We ran HSE on hexagonal Sc2SbBi [P6_3/mmc, No. 194] (remark: doubtful) and found that its electronic density of states near the Fermi level (within about 0.4 eV) is 0.132 states/eV per atom.

We ran HSE on substitutional copper on the gold site (Cu_Au) (14-fold site) in tetragonal calcium gold silicide (CaAu6Si2) [P4/mmm, No. 123] (1/24 substitution) and found that its electronic density of states near the Fermi level (within about 0.4 eV) is 0.247 states/eV per atom.

We ran r²SCAN on substitutional thallium on the indium site (Tl_In) in tetragonal Ti5In2Bi intermetallic [I4/mmm, No. 139] (1/8 substitution) and found that its electronic density of states near the Fermi level (within about 0.4 eV) is 0.876 states/eV per atom.

We ran GGA-PBEsol on N substituting for C (site 2 of 2) in Si4C3Ge [Pmm2] (16.7% N) and found that its electronic density of states near the Fermi level (within about 0.4 eV) is 0.152 states/eV per atom.

When tetragonal AgIn2Ga9 intermetallic [P4/mmm, No. 123] is calculated with LDA, the electronic density of states near the Fermi level (within about 0.4 eV) is 0.387 states/eV per atom.

We ran SCAN+rVV10 on substitutional bromine on the oxygen site (Br_O) in cubic rhenium trioxide (1/24 substitution) and found that its electronic density of states near the Fermi level (within about 0.4 eV) is 0.249 states/eV per atom.

We ran LDA on Co substituting for Ni in YNiSi [I41md] (1 in 10) and found that its electronic density of states near the Fermi level (within about 0.4 eV) is 0.749 states/eV per atom.

When substitutional silver on the iridium site (Ag_Ir) in rhombohedral LaIrNi2 intermetallic [R3m, No. 160] (1/8 substitution) is calculated with GGA-PBEsol, the electronic density of states near the Fermi level (within about 0.4 eV) is 0.879 states/eV per atom.